Q: What does r²SCAN+rVV10//rev-vdW-DF2 give for the step SiH3CH3* → SiH2CH3* + H* on EtCp-precovered NiSi(111) (Ni/Si termination, 1.9 EtCp nm⁻²) (1.54 nm² cell) (remark: the same calculation in rev-vdW-DF2 missed its lab check on clean surfaces' barriers; no saddle was found on the path; it binds differently on the clean surface; the clean surface's cell may differ in width)?
A: The ΔE_max of the proposed path (covered − clean surface, gas-phase reference) is -0.11 eV.